First-principles data

| formula | case | functional | work function Φ [eV] |
|---|---|---|---|
| MgW | (100) film, ≈12-Å-thick layer | GGA-PBE | 3.6 |